{"formula": "borophosphosilicate glass (Si28B6P4O75, B:P:Si = 3:2:14)", "case": "reaction P-O + CH3OH → P-OCH3 + H-O of one molecule with one P-O bond, one P–O site (1.56 Å) chosen for a low transition state, P attacked and bonded to 4 O, O leaving and bonded to 1 P and 1 Si at 147° to the bond, at the saddle point of the reaction", "xc": "r²SCAN+rVV10", "remark": "the glass is a bond-switching model; the highest of 2 saddles; the H passes by way of another atom; a higher saddle may lie on the way", "net charge on the attacked P by Bader partitioning [e]": 3.74, "leaving O Bader charge [e]": -1.60, "Bader charge on the O atom of the molecule [e]": -1.23, "partial charge (Bader) on the transferred H [e]": 0.64}